Computed values

HfW2Au in P4/nmm, tetragonal was studied in r²SCAN+rVV10, where its density equals 17.99 g/cc, its ΔE vs. competing phases equals 68 meV atom⁻¹, its cohesive energy Ec equals 7.05 eV per atom and its total DOS at the Fermi energy equals 0.33 per eV per atom. Within the study of a defect (r²SCAN+rVV10, against HSE06's band edges, with one trapped carrier's self-interaction removed), Be on Al's site in ZnAl2Se4 in I-4 is found to have a defect formation energy at mid-gap under the most favorable growth conditions of 0.19 eV.